Calculated properties

Crystal & Symmetry & Theory & Lattice constant a [Å] & Lattice constant c [Å] \\
\hline
tetragonal La$_2$Au$_4$Ga$_3$Sb & P$\bar{4}$m2, No. 115 & r2SCAN meta-GGA & 4.457 & 11.03 \\